Computed values

Task: estimate the r²SCAN result for Cu1 O20 V8 (Amm2).
Answer: B_0 67 GPa

Q: What does r2SCAN+rVV10 give for Al1 Cr1 N4 Zn3 (P2_1/c)?
A: The computed band gap E_g is 1.94 eV.

Task: estimate the r²SCAN result for the (10-2) face of Al1 Li1 Pt2 (P2_1).
Answer: surface formation energy 1.38 J/m^2

Task: estimate the r2SCAN+rVV10 result for the (331) face of Fr2 Te1 (Fm-3m).
Answer: surface formation energy 0.21 J/m^2